DFT results

We ran r²SCAN+rVV10 on ML WSSe (Se side down) in contact with Sb(011̄2) and found that its work per unit area to rigidly separate the interface is 0.341 J/m2, its contact work function is 4.295 eV and its vacuum level change (sheet-covered minus bare surface) is 0.652 eV.

We ran r²SCAN with dielectric-dependent hybrid r²SCAN band edges on the epitaxial Y₂O₃/Si(111) interface (remark: this method failed its lab check) and found that its hole barrier height is 3.87 eV and its CBM of the insulator above the VBM of the semiconductor is 2.80 eV.

When Ag(001) in contact with Sr-terminated SrHfO₃(010) is calculated with r²SCAN+rVV10 with HSE06 band edges, the n-type SBH is 2.96 eV.

We ran r²SCAN+rVV10 on Al₂O₃(011̄2) [R3̄c] on top of TaN(100) [Fm3̄m] (remark: this method missed its lab check) and found that its out-of-plane high-frequency dielectric constant of the film is 3.11.

When PtSe₂(0001) [P3̄m1] on top of As₂S₃(010) [P2₁/c] is calculated with r²SCAN+rVV10 (remark: this method failed a lab check: work of separation), the interface separation energy is 0.26 J/m2.

We ran DFT (r2SCAN) on the amorphous La₀.₉Zr₀.₁O₀.₉₄N₀.₄/GaN interface (remark: a learned potential made the glass) and found that its dielectric layer mass density is 5.691 g/cm3 and its insulator's high-frequency relative permittivity ε∞ is 4.843.

We ran r²SCAN+rVV10 on Si₃N₄(101̄0) [P6₃/m] on top of RbPrSe₂(0001) [R3̄m] and found that its interface separation energy is 0.47 J/m2, its shortest film–substrate distance is 2.77 Å and its interface dipole is 3.11 eV.

When Cu(100) [Fm3̄m] on top of Rh(100) [Fm3̄m] is calculated with r²SCAN+rVV10, the interface separation energy is 3.95 J/m2, the shortest film–substrate distance is 2.38 Å and the contact potential difference V_CPD is -0.62 eV.

When a PtTe(0001) [R3̄m]/Ga₂O₃(0001) [R3̄c] Schottky contact is calculated with r²SCAN+rVV10 with HSE06 band edges (remark: this method failed a lab check: a barrier's change between two metals on one substrate), the n-type SBH is 2.10 eV and the p-type SBH is 2.54 eV.

We ran a dielectric-dependent hybrid + SOC on LaInO3/BaSnO3 on PrScO3(001) (remark: this method failed a lab check: barrier for electrons) and found that its conduction band step from the first layer to the second layer is -2.203 eV. Experiment gives the interface of BaSnO3 with LaInO3 (perovskite) a conduction band offset of 1.6 eV (in size, approximate).

We ran r²SCAN with HSE06 band edges on a largely disordered LaPt gate on amorphous ZrO₂, with 7 interfacial O atoms per nm² (remark: a learned potential made the glass; doubtful) and found that its p-type SBH is 4.268 eV.

When a largely disordered Zr₃Ir gate on amorphous Al₂O₃, with 4.5 interfacial O atoms per nm² is calculated with DFT (r2SCAN) (remark: a learned potential made the glass), the electrode work function (WF) after interface cleavage is 3.681 eV.

When a ThN(110) [Fm3̄m]/Bi₂TeO₅(100) [Aem2] Schottky contact is calculated with r²SCAN+rVV10 with HSE06 band edges (remark: this method failed a lab check: a barrier's change between two metals on one substrate), the n-type SBH is 0.68 eV and the p-type SBH is 2.41 eV.

We ran r²SCAN+rVV10 with HSE06 band edges on an InI(010) [Cmcm]/La₂O₂S(0001) [P3̄m1] stack and found that its valence band step from the substrate to the film is 1.36 eV and its conduction band step from the substrate to the film is -1.30 eV.

When a LaInO₃(100) [Pnma]/XeF₄(102̄) [P2₁/c] stack is calculated with r²SCAN+rVV10 with HSE06 band edges, the valence band step from the substrate to the film is 1.25 eV and the conduction band step from the substrate to the film is 0.96 eV.

When Nb₂Se₃(101̄) [P2₁/m] on top of TaSe₃(001) [P2₁/m] is calculated with r²SCAN+rVV10, the interface separation energy is 0.63 J/m2, the shortest film–substrate distance is 2.85 Å and the contact potential difference V_CPD is -0.77 eV.